Simulation summary

A surface Si atom (bonded to 3 Si, and to Br of the adsorbate; 0.2 Å above the adsorbate-free surface's top heavy atom) beside reacted HBr (split into Br (on Si) and H (on Si)) on unpassivated Si(111) surface in the 2×2 adatom–rest-atom structure (coverage 0.65 per nm²) was studied in r²SCAN+rVV10 (remark: the real surface's full reconstruction is left out; other products may be lower), where its bond length Si-Si equals 2.46 Å and its bond length Si-Br (to the adsorbate) equals 2.24 Å.